Computed values

* amorphous Ta36Si14N50 with one added Zn atom, inserted into the largest voids, then relaxed, average over sites: r2SCAN (remark: this method missed its lab check; a learned potential made the glass; other atoms move most in some hops; the glass settled further at some sites; a lower path may be missing; single hops understate the barrier to diffusion) barrier of the easiest single hop 1.47 eV, solution energy at the easiest hop's saddle (against bulk Zn) 2.27 eV
* an extra Mo atom in amorphous Ru37Ta37N26, relaxed from the largest voids, mean over sites: r2SCAN (remark: this method missed its lab check; a learned potential made the glass; single hops understate the barrier to diffusion) barrier of the easiest single hop 1.29 eV, solution energy at the easiest hop's saddle (against bulk Mo) 2.60 eV
* amorphous Zr41Si11N48 with one added Ir atom, inserted into the largest voids, then relaxed, average over sites: r2SCAN (remark: this method missed its lab check; a learned potential made the glass; single hops understate the barrier to diffusion) barrier of the easiest single hop 1.31 eV, solution energy at the easiest hop's saddle (against bulk Ir) 1.12 eV
* amorphous Ru50Ta50 with one added Mo atom, inserted into the largest voids, then relaxed, average over sites: PBEsol on r²SCAN geometries (remark: the same calculation in r2SCAN missed its lab check; a learned potential made the glass; single hops understate the barrier to diffusion) barrier of the easiest single hop 1.62 eV